{"compound": "C6H11N3", "space_group": "C2/c", "method": "r2SCAN+rVV10", "electron density of states mass [m_e]": 6.2, "effective density of conduction states at 300 K [per cm³]": 3.9e+20, "distance to the next conduction band [eV]": 0.06, "hole mass [m_e]": 12, "hole density of states mass [m_e]": 11, "effective density of valence states at 300 K [per cm³]": 8.9e+20}
{"compound": "Mg₂IrPt", "space_group": "P4/mmm", "method": "r2SCAN meta-GGA", "reflectance (450 nm) [%]": 60, "reflectance (550 nm) [%]": 67, "reflectance (633 nm) [%]": 65, "reflectance (650 nm) [%]": 65}
{"compound": "Sr₂FeO₄", "space_group": "P2₁/c", "method": "r2SCAN+U shifted to the HSE06 gap", "calculated onset above band gap [eV]": 0.03, "onset of direct absorption at 10 per μm [eV]": 2.58, "direct absorption at 589 nm [per μm]": 0.00, "efficiency of an ideal solar cell 0.5 μm thick by direct absorption [%]": 11.7}
{"compound": "NiPt", "space_group": "C2/m", "method": "r2SCAN meta-GGA", "electrons per atom (filled shells, Ni 3d)": 8.7, "band centre from the Fermi level (filled shells, Ni 3d) [eV]": -2.12, "electrons per atom (filled shells, Pt 5d)": 9.0, "band centre from the Fermi level (filled shells, Pt 5d) [eV]": -3.74}
{"compound": "Hf2FeIr", "space_group": "Fm-3m", "method": "r2SCAN meta-GGA", "volume [Å³/atom]": 16.7}
{"compound": "Zr₃(AsO₄)₄(O₂)₂", "space_group": "P1̄", "method": "r2SCAN meta-GGA", "elastic constant (C24) [GPa]": -7.1, "elastic constant (C25) [GPa]": -4.5, "elastic constant (C26) [GPa]": 15.9, "elastic constant (C34) [GPa]": -14.8, "elastic constant (C35) [GPa]": -5.8, "elastic constant (C36) [GPa]": 16.3}
{"compound": "ordered PbTe₀.₇₅S₀.₂₅", "space_group": "P4/mmm", "method": "r2SCAN+rVV10 shifted to the HSE06 gap", "refractive index at long wavelengths": 4.52, "electronic permittivity": 20.4, "refractive index at 589 nm": 6.91, "birefringence at long wavelengths": 0.046, "birefringence at 589 nm": 0.016, "onset of direct absorption at 1 per μm [eV]": 1.09}
{"compound": "Ba₂GaAsP", "space_group": "Pmmn", "method": "r2SCAN+rVV10", "reflectance (450 nm) [%]": 32, "reflectance (550 nm) [%]": 31, "reflectance (633 nm) [%]": 29, "reflectance (650 nm) [%]": 29}
{"compound": "ordered Zr₀.₅Ti₀.₅CuSi₂", "space_group": "P4mm", "method": "r2SCAN meta-GGA", "formation energy [eV/atom]": -0.48}
{"compound": "SrNiPdBi₂", "space_group": "P2₁/m", "method": "r2SCAN meta-GGA", "states at the Fermi level per eV per atom of its element (Sr 4d)": 0.33, "states at the Fermi level per eV per atom of its element (Ni 3d)": 0.54, "states at the Fermi level per eV per atom of its element (Pd 4d)": 0.33, "states at the Fermi level per eV per atom of its element (Bi 6s)": 0.041, "states at the Fermi level per eV per atom of its element (Bi 6p)": 0.46}
{"compound": "MgRh2Ga", "space_group": "P4/mmm", "method": "r2SCAN meta-GGA", "nearest neighbours (Mg–Rh) [Å]": 2.62, "nearest neighbours (Rh–Ga) [Å]": 2.62}
{"compound": "La2IrAuGa", "space_group": "P21/m", "method": "r2SCAN meta-GGA", "interband ε2 (3 eV)": 14, "interband ε2 (5 eV)": 8.7}
{"compound": "ScMgIr4", "space_group": "F-43m", "method": "r2SCAN meta-GGA", "mean Bader charge (Sc) [e]": 1.71, "mean Bader charge (Mg) [e]": 1.66, "mean Bader charge (Ir) [e]": -0.84}
{"compound": "Ba3ZrF10", "space_group": "Cmcm", "method": "r2SCAN meta-GGA", "field gradient Vzz (Zr) [×10²¹ V/m²]": 7.85, "field gradient's asymmetry (Zr)": 0.75, "quadrupole coupling size (Zr) [MHz]": 33.4, "highest NQR line (Zr) [MHz]": 9.22}
{"compound": "CsPuCl6", "space_group": "C2/m", "method": "r2SCAN+rVV10", "hole mass (at 7° from the normal to the ab plane) [m_e]": 7.7, "hole mass (along b) [m_e]": 8.5, "hole mass (at 7° from a) [m_e]": 18}
{"compound": "NaHoCr2O8", "space_group": "I-4m2", "method": "r2SCAN meta-GGA", "remark": "4f levels left out", "calculated band gap [eV]": 2.42}
{"compound": "La₃FeSb", "space_group": "Pm3̄m", "method": "r2SCAN+rVV10", "elastic constant (C11) [GPa]": 83.0, "elastic constant (C12) [GPa]": 47.3, "elastic constant (C44) [GPa]": 40.0}
{"compound": "Sc6CO2N3", "space_group": "C2/m", "method": "r2SCAN meta-GGA", "remark": "metallic, and in good metals electrons carry most of the heat", "bulk over shear modulus": 1.29, "longitudinal sound speed [km/s]": 9.67, "transverse sound speed [km/s]": 5.97, "mean sound speed [km/s]": 6.59, "Debye temperature [K]": 870, "minimum lattice thermal conductivity [W/(m K)]": 2.4}
{"compound": "MnCoCuZn", "space_group": "F4̄3m", "method": "r2SCAN + SOC", "spin magnetisation [T]": 1.21}
{"compound": "Sr5Mg24", "space_group": "I-43m", "method": "r2SCAN meta-GGA", "mean Bader basin volume (Sr) [Å³]": 22.6, "mean Bader basin volume (Mg) [Å³]": 27.6}
{"compound": "Rb₄Y₃USe₈", "space_group": "R3̄m", "method": "r2SCAN+rVV10", "mean Bader basin volume (Rb) [Å³]": 28.2, "mean Bader basin volume (Y) [Å³]": 15.5, "mean Bader basin volume (U) [Å³]": 22.6, "mean Bader basin volume (Se) [Å³]": 38.5}
{"compound": "CdF2·2H2O", "space_group": "C2/m", "method": "r2SCAN+rVV10", "volume [Å³/atom]": 9.5}
{"compound": "Pa2TeCl8", "space_group": "C2/m", "method": "r2SCAN+rVV10", "energy above hull [meV/atom]": 162, "cohesive energy [eV/atom]": 4.36, "density [g/cm³]": 3.82, "formation energy with spin-orbit coupling [eV/atom]": -1.939}
{"compound": "FePtO₄", "space_group": "Cmmm", "method": "r2SCAN+U", "log moment slope with log volume": 0.73, "hydrostatic bulk modulus [GPa]": 192}